{"compound": "the reaction CH3C(O)CHCHC(CC)CC* → CH2C(O)CHCHC(CC)CC* + H* on Ru(10-11)", "method": "optB88-vdW//rev-vdW-DF2", "remark": "not checked against measurements", "ΔrE for separately adsorbed species [eV]": -0.46}
{"compound": "amorphous Al2O3 with 7.2 OH per nm²", "system": "reaction C2H3O2* + H* → AcOH at a full inhibitor layer of acetic acid (bound by AcOH + OH* → C2H3O2* + H2O; 5.4 per nm²), 1.11 nm² cell", "method": "rev-vdW-DF2//r²SCAN+rVV10", "remark": "r2SCAN+rVV10 missed its lab check on layers' densities and losses; one patch of a glass that a learned potential made; the slab has a lower form", "reaction energy ΔE, products in the adsorbed state [eV]": 1.23}
{"compound": "the reaction CHCHCCHCHC* → CCHCHCCHC* + H* on Ni(111)", "method": "rev-vdW-DF2", "remark": "not checked against measurements", "ΔrE for separately adsorbed species [eV]": 0.02}
{"compound": "elementary step SiCl2CH3* + * → SiClCH3* + Cl* on tetragonal MoSi2(112) with Si termination", "method": "rev-vdW-DF2", "remark": "not checked against measurements", "ΔrE for separately adsorbed species [eV]": -0.29}
{"compound": "decomposition of chemisorbed or physisorbed NH2 to surface-bound NH and H on Al/Ir-terminated IrAl(110)", "method": "optB88-vdW//rev-vdW-DF2", "remark": "not checked against measurements", "ΔrE for separately adsorbed species [eV]": -0.22}
{"compound": "Ti(C2H5)Cl3(a) → TiCl3(a) + C2H5(a) at the Al-terminated Al3Ti(110) surface", "method": "rev-vdW-DF2", "remark": "this method puts whole depositions too far uphill", "ΔrE for separately adsorbed species [eV]": 0.36}
{"compound": "Si0.5Ge0.5(100)-(2×1) with its dimer atoms each bearing one H", "system": "etch step (*Ge)2(*SiH)GeH + H(g) → (*Ge)2GeH2 + *SiH• (H• breaking the Ge-Si dimer bond, from the Ge side), 1.22 nm² cell", "method": "r²SCAN+rVV10", "remark": "not checked against measurements; one random arrangement of the alloy", "reaction energy from the separated reactants to the product [eV]": -1.21}
{"compound": "reaction Ta((CH3)3CN)(NH)* → Ta((CH3)3CN)* + NH* on N-terminated ε-TaN(10-11)", "method": "RPBE//rev-vdW-DF2", "remark": "this method puts whole depositions too far uphill", "ΔrE for separately adsorbed species [eV]": 0.43}
{"compound": "amorphous AlF3", "system": "ligand transfer F* + Hhfac → hfac* + HF, which hands hfac to a top Al atom (originally bonded to 5 F), 1.39 nm² cell", "method": "rev-vdW-DF2//r²SCAN+rVV10", "remark": "not checked against measurements; one site of one small amorphous model; the product has a lower form", "ΔE_rxn (separated reactants → separated products) [eV]": 0.55, "energy change on desorption of the gaseous product [eV]": 0.44}
{"compound": "the reaction Hf(NH3)I3* → Hf(NH2)(HI)I2* on Hf/N-terminated HfN(100)", "method": "RPBE//rev-vdW-DF2", "remark": "this method puts whole depositions too far uphill; the program warned about an electronic state", "ΔrE for separately adsorbed species [eV]": 0.92}
{"compound": "*Al(CH3CH(CH2)CH3)3Br → *Al(CH3CH(CH2)CH3)2Br + *CH3CH(CH2)CH3 on Al3Ta(110) (Al-terminated)", "method": "r²SCAN+rVV10//rev-vdW-DF2", "remark": "this method puts whole depositions too far uphill", "ΔrE for separately adsorbed species [eV]": -0.61}
{"compound": "MoO(OH)F2 + H → MoOF2 + H2O reaction with all species adsorbed on Mo(110)", "method": "optB88-vdW//rev-vdW-DF2", "remark": "this method puts whole depositions too far uphill", "ΔrE for separately adsorbed species [eV]": 1.20}
{"compound": "a-Si3N4 with an areal density of 4.3 per nm² for NH2 and 4.3 per nm² for NH", "system": "reaction [C2H3O2]* + HfCp2Cl2 → Cl* + [C2H3O2]Hf(C5H5)2Cl (HfCp2Cl2 = dichlorobis(cyclopentadienyl)hafnium) at a full inhibitor layer of acetic acid (bound by AcOH + NH2* → C2H3O2* + NH3; 4.3 per nm²), 1.16 nm² cell", "method": "rev-vdW-DF2//r²SCAN+rVV10", "remark": "not checked against measurements; its edge-sharing tetrahedra may be unusually reactive; one patch of a glass that a learned potential made; the slab has a lower form", "ΔE_rxn (separated reactants → separated products) [eV]": 1.34}
{"compound": "reaction ring-C6* → chain-C6* on Si-terminated tetragonal WSi2(112)", "system": "chain-C6: a chain of bare carbon atoms, ring-C6: a ring of bare carbon atoms", "method": "r²SCAN+rVV10//rev-vdW-DF2", "remark": "not checked against measurements; the surface itself rearranges; a pose that displaces a surface atom is lower", "ΔrE for separately adsorbed species [eV]": -1.98}
{"compound": "RhF6 + H → RhF5 + HF reaction with all species adsorbed on Rh(111)", "method": "r²SCAN+rVV10//rev-vdW-DF2", "remark": "this method puts whole depositions too far uphill; the energy of spin polarization is rev-vdW-DF2's; the slab's lower magnetic state isn't used", "ΔrE for separately adsorbed species [eV]": -1.15}
{"compound": "the reaction MoBr* + H* → Mo* + HBr* on Si-terminated Mo3Si(110)", "method": "rev-vdW-DF2", "remark": "this method puts whole depositions too far uphill", "ΔrE for separately adsorbed species [eV]": 1.83}
{"compound": "Si(100)-(2×1), with one H on each dimer atom", "system": "reaction Si-H* + BuPO3H2 → Si-O2P(OH)Bu* + H2 (BuPO3H2 = butylphosphonic acid), 1.18 nm² cell", "method": "optB88-vdW//r²SCAN+rVV10", "remark": "not checked against measurements", "ΔEr for forming the adsorbed products from the non-interacting reactants [eV]": -1.27, "ΔE_rxn (separated reactants → separated products) [eV]": -1.19, "gaseous product desorption energy [eV]": 0.08}
{"compound": "splitting of CH2CCCHCH2CHC* into co-products CCHCH2CHC* and CH2C* on the (111) face of iridium", "method": "optB88-vdW//rev-vdW-DF2", "remark": "not checked against measurements", "ΔrE for separately adsorbed species [eV]": -0.91}
{"compound": "bare NiAl(110)", "system": "reaction RuCp2 → Ru(C5H5)* + C5H5* (RuCp2 = bis(cyclopentadienyl)ruthenium), 0.92 nm² cell", "method": "optB88-vdW//r²SCAN+rVV10", "remark": "not checked against measurements; other bonds change too", "ΔE, separated reactants → adsorbed products, annealed surface [eV]": -0.53}
{"compound": "otherwise adsorbate-free Ge(001)-2×1 at −3.0% in-plane strain", "system": "reaction SiH2* → SiH* + H* (decomposition of an adsorbed fragment; the group's H moves to a surface Ge atom that is two bonds from its site) bridging the two atoms of one dimer (Ge and Ge), 2.41 nm² cell", "method": "r²SCAN+rVV10", "remark": "not checked against measurements; the surface rearranged as it relaxed", "energy of reaction [eV]": 0.43}
{"compound": "AlN(10-10) with every surface Al capped by one NH2 and every surface N by one H", "system": "reaction N-AlMe2* + NH2 → N-AlMe(CH2)* + NH3 (hydrogen abstraction by a radical; following N-H* + AlMe3 → N-AlMe2* + CH4; the grafted Al is bonded to one N and one NH2 of the surface), 0.93 nm² cell", "method": "HSE06-D3(BJ)//r²SCAN+rVV10", "remark": "not checked against measurements", "ΔE_rxn (separated reactants → separated products) [eV]": -0.50, "ΔE_rxn from separated reactants to products still adsorbed on the surface [eV]": -0.70, "energy required to desorb the gaseous product [eV]": 0.20}
{"compound": "the reaction Al(C2H5)(EtCp)* → Al(EtCp)* + C2H5* on Al-terminated RuAl(100)", "method": "optB88-vdW//rev-vdW-DF2", "remark": "this method puts whole depositions too far uphill", "ΔrE for separately adsorbed species [eV]": 0.33}
{"compound": "reaction CH3OH* → CH2OH* + H* on Ru/Si-terminated CsCl-type RuSi(110)", "method": "r²SCAN+rVV10//rev-vdW-DF2", "remark": "not checked against measurements", "ΔrE for separately adsorbed species [eV]": 0.56}
{"compound": "clean GaN(10-10) surface", "system": "reaction Ge (adatom) + Ga (top layer) → Ge (top layer) + Ga (adatom) (an adatom's exchange into the top layer), 1.32 nm² cell", "method": "HSE06-D3(BJ)//r²SCAN+rVV10", "remark": "not checked against measurements", "energy of reaction [eV]": -0.52}